Formula & Theory & Remark & Work of separation W_sep [J/m2] & Metal–substrate work of adhesion Wa (not exceeding 2σ_metal) [J/m2] & θc [°] \\
\hline
Nb(110) in contact with cubic perovskite-type KTaO3(110) & r2SCAN+rVV10 & this method failed a lab check: a work of adhesion's change between two substrates & 1.91 & 1.91 & 103 \\